ωB97M-V//PBE0-D3(BJ) predicts that the gas-phase reaction AlMeCl2 + NH3 → AlMeCl(NH2) + HCl (remark: not checked against measurements) has a Gibbs free energy of reaction at 700 K and 1 bar of 65 kJ mol⁻¹.
ωB97M-V//PBE0-D3(BJ) predicts that the gas-phase reaction TaCpCl4 → TaCl4 + Cp (remark: not checked against measurements) has a Gibbs free energy of reaction at 700 K and 1 bar of 131 kJ mol⁻¹.
ωB97M-V//PBE0-D3(BJ) predicts that the gas-phase reaction Ru(vtms)(CO)4 → Ru(CO)4 + SiMe3(vinyl) (vtms: vinyltrimethylsilane) (remark: this method missed its lab check) has a Gibbs free energy of reaction at 700 K and 1 bar of -14 kJ mol⁻¹.